Computed values

Formula  Symmetry  Method  Volume [Å³ per atom]
Ta-Co compound TaCo  Cmcm  PET-OMat-S (machine-learned potential)  14.2